Calculated properties

Si: the Si(001) surface with 2 Sn and 1 H added, structure e0055c was studied in PBEsol, where its energy from the start equals 0.50 eV.